{"compound": "Hf2S3Se", "space_group": "Pm", "system": "sheet, 3 layers", "method": "r2SCAN+D3(BJ)", "remark": "doubtful: two programs disagree under rVV10", "orientationally averaged effective hole mass (harmonic average) [m_e]": 0.244}
{"compound": "Sn2Ge3SeTe4", "space_group": "R3m", "method": "r²SCAN", "orientationally averaged effective hole mass (harmonic average) [m_e]": 0.417}
{"compound": "Y4Zr3O12", "space_group": "R-3", "method": "vdW-DF3-opt1", "orientationally averaged effective hole mass (harmonic average) [m_e]": 1.098}
{"compound": "Sb2S2Te", "space_group": "R3m", "system": "atomically thin sheet, 2 monolayers", "method": "HSE06+D3(BJ)", "remark": "doubtful", "orientationally averaged effective hole mass (harmonic average) [m_e]": 0.443}
{"compound": "Sn2GeSi3N8", "space_group": "Cc", "method": "r2SCAN+D3(BJ)", "remark": "doubtful", "orientationally averaged effective hole mass (harmonic average) [m_e]": 1.504}
{"compound": "CsBiSSe", "space_group": "R3m", "method": "r2SCAN+rVV10", "remark": "doubtful", "orientationally averaged effective hole mass (harmonic average) [m_e]": 0.758}
{"compound": "BaSrSI2", "space_group": "P1", "method": "HSE06+D3", "orientationally averaged effective hole mass (harmonic average) [m_e]": 0.996, "excess enthalpy over a mechanical mixture of R-3m Sr2SI2 and R-3m Ba2SI2 [meV/atom]": 6.367}
{"compound": "Cs3Bi3S3TeSe2", "space_group": "Cm", "method": "r2SCAN+rVV10", "remark": "doubtful", "orientationally averaged effective hole mass (harmonic average) [m_e]": 0.786}
{"compound": "InGa3TeSe3", "space_group": "Cm", "system": "atomically thin sheet, thickness 1 layer", "method": "LDA", "orientationally averaged effective hole mass (harmonic average) [m_e]": 0.222}
{"compound": "GeAs2Te4", "space_group": "R-3m", "system": "atomically thin sheet, 2 monolayers", "method": "r²SCAN", "orientationally averaged effective hole mass (harmonic average) [m_e]": 0.228}
{"compound": "Ba2ZnSb2", "space_group": "Cmc21", "method": "PBEsol", "remark": "doubtful: the gap is so narrow that the bands may be inverted", "orientationally averaged effective hole mass (harmonic average) [m_e]": 0.206}
{"compound": "CsClF2", "space_group": "Pnnm", "method": "PBEsol", "orientationally averaged effective hole mass (harmonic average) [m_e]": 4.017, "Voigt–Reuss–Hill shear modulus [GPa]": 3.15, "VRH Young's modulus [GPa]": 8.67, "ν_VRH": 0.377, "polycrystalline longitudinal elastic wave velocity v_l [km s⁻¹]": 2.204}
{"compound": "PbCd3S4", "space_group": "Cm", "method": "r²SCAN", "orientationally averaged effective hole mass (harmonic average) [m_e]": 0.927}
{"compound": "Lu2O2Se", "space_group": "P63/mmc", "method": "r2SCAN+D3(BJ)", "orientationally averaged effective hole mass (harmonic average) [m_e]": 0.668}
{"compound": "BaSrTi2O6", "space_group": "R3m", "method": "r²SCAN", "remark": "doubtful", "orientationally averaged effective hole mass (harmonic average) [m_e]": 1.462}
{"compound": "Ga2Se3", "space_group": "C2/m", "method": "LDA", "orientationally averaged effective hole mass (harmonic average) [m_e]": 0.533}
{"compound": "BeCd2Te3", "space_group": "Cmc21", "method": "EV93", "orientationally averaged effective hole mass (harmonic average) [m_e]": 0.325}
{"compound": "Cs5H4Br", "space_group": "C2/m", "method": "r²SCAN", "remark": "doubtful", "orientationally averaged effective hole mass (harmonic average) [m_e]": 1.798}
{"compound": "MgAsP", "space_group": "Pna21", "method": "WC", "orientationally averaged effective hole mass (harmonic average) [m_e]": 0.851}
{"compound": "Mg3HfTi2N6", "space_group": "C2/m", "method": "TASK", "orientationally averaged effective hole mass (harmonic average) [m_e]": 0.440}
{"compound": "Bi2S2Te", "space_group": "R-3m", "method": "PBEsol+D3(BJ)", "remark": "doubtful", "orientationally averaged effective hole mass (harmonic average) [m_e]": 1.660}
{"compound": "CaMnF6", "space_group": "C2/m", "method": "PBEsol", "remark": "doubtful", "orientationally averaged effective hole mass (harmonic average) [m_e]": 6.376}
{"compound": "GeO", "space_group": "Pca21", "method": "LDA", "orientationally averaged effective hole mass (harmonic average) [m_e]": 1.167}
{"compound": "Cd4AtCl7", "space_group": "P1", "method": "HSE06", "remark": "doubtful: it relaxed to a cell whose proportions differ from the given one's by over 8%", "orientationally averaged effective hole mass (harmonic average) [m_e]": 4.115, "excess enthalpy over a mechanical mixture of I-42d CdAt2 and I-42d CdCl2 [meV/atom]": 2.015}